Simulation summary

The (100) surface of YPd2Zn4 (P42/mnm) (11.0 Å film) was studied in r2SCAN+D3(BJ)-ATM, where its work function Φ equals 4.1 eV.
Within DFT-PBEsol, the (010) Ta3Mo surface (P2_1/m) (4.6 Å film) is found to have a work function Φ of 4.7 eV.
Within DFT-PBEsol, Au3In5Sn (P3m1) is found to have a mean density of states in a window of roughly ±0.4 eV centred on E_F of 0.338 states/eV per atom.
Within DFT-PBEsol, substitutional nickel on the palladium site in Mg5PdZn2 (Fmmm) (1 in 4) (remark: doubtful: the k-mesh, or the interpolation on it, may be too coarse) is found to have a cell parameter a of 9.703 Å, a b-axis lattice constant of 9.785 Å and a c of 12.38 Å.